{"formula": "monoclinic Na2Cd2Se2S", "sg": "C2/m", "xc": "r2SCAN+rVV10", "hole mass mh at 20 degrees from [10−1] [m₀]": 0.46, "m*h,b [m₀]": 1.7, "hole mass mh at 18 degrees from [101] [m₀]": 1.9}
{"formula": "rhombohedral YNb3(PO4)6", "sg": "R3", "xc": "DFT (r2SCAN)", "basal-plane hole effective mass [m₀]": 17, "hole effective mass along c [m₀]": 8.8}
{"formula": "monoclinic RbCdPO4", "sg": "P21/m", "xc": "DFT (r2SCAN)", "effective mass of holes at 2° to the a-axis [m₀]": 4.0, "m*h,b [m₀]": 7.5, "effective mass of holes at 2° to the ab-plane normal [m₀]": 24}
{"formula": "AsSe", "sg": "P212121", "xc": "r2SCAN+rVV10", "hole effective mass along c [m₀]": 0.97, "m*h,b [m₀]": 1.4, "hole mass along the a-axis [m₀]": 1.9}
{"formula": "triclinic C15H17N5O", "sg": "P-1", "xc": "r2SCAN+rVV10", "mh* (11° from b*) [m₀]": 6.1, "effective mass of holes at 6° to the a-axis [m₀]": 13, "effective mass of holes at 13° to the ab-plane normal [m₀]": 30}
{"formula": "orthorhombic CuHgSCl", "sg": "Pmma", "xc": "r2SCAN+rVV10", "m*h,b [m₀]": 0.41, "hole mass along the a-axis [m₀]": 4.9, "hole effective mass along c [m₀]": 16}
{"formula": "Cs3TaTe2S2", "sg": "Fmm2", "xc": "r2SCAN+rVV10", "m*h,b [m₀]": 1.0, "hole effective mass along c [m₀]": 1.6}
{"formula": "rhombohedral GeTa3(PO4)6", "sg": "R3", "xc": "DFT (r2SCAN)", "basal-plane hole effective mass [m₀]": 16, "hole effective mass along c [m₀]": 5.6}
{"formula": "rhombohedral LuBiO3", "sg": "R3c", "xc": "DFT (r2SCAN)", "basal-plane hole effective mass [m₀]": 3.2, "hole effective mass along c [m₀]": 3.6}
{"formula": "CaLaFeWO6", "sg": "P1", "xc": "r2SCAN+U", "effective hole mass along a direction 21 degrees from the crystallographic b axis [m₀]": 1.4, "hole effective mass at 21° from the normal to the bc plane [m₀]": 4.8}
{"formula": "Li2CuPuCl8", "sg": "P-1", "xc": "r2SCAN+rVV10", "hole mass mh at 16 degrees from [1−1−1] [m₀]": 5.9, "hole mass mh at 17 degrees from [1−11] [m₀]": 8.8, "hole mass mh at 14 degrees from [110] [m₀]": 28}
{"formula": "triclinic MgAuO2", "sg": "P-1", "xc": "DFT (r2SCAN)", "hole mass mh at 10 degrees from [110] [m₀]": 0.29, "hole mass mh at 26 degrees from [101] [m₀]": 1.1, "hole mass mh at 11 degrees from [011] [m₀]": 3.0}
{"formula": "monoclinic C12H8CdI2N2", "sg": "C2/c", "xc": "r2SCAN+rVV10", "hole effective mass along c [m₀]": 1.2, "effective hole mass mh along the reciprocal axis a* [m₀]": 21, "m*h,b [m₀]": 34}
{"formula": "monoclinic C16H19OP", "sg": "Pc", "xc": "r2SCAN+rVV10", "effective mass of holes at 11° to the ab-plane normal [m₀]": 9.3, "m*h,b [m₀]": 12, "effective mass of holes at 11° to the a-axis [m₀]": 16}
{"formula": "BaBiO2I", "sg": "Cmcm", "xc": "DFT (r2SCAN)", "hole mass along the a-axis [m₀]": 1.4, "hole effective mass along c [m₀]": 2.8, "m*h,b [m₀]": 34}
{"formula": "monoclinic Tl2SiSe2S", "sg": "C2/m", "xc": "r2SCAN+rVV10", "m*h,b [m₀]": 0.31, "hole effective mass at 5° from the c axis [m₀]": 1.2, "hole effective mass at 5° from the normal to the bc plane [m₀]": 2.6}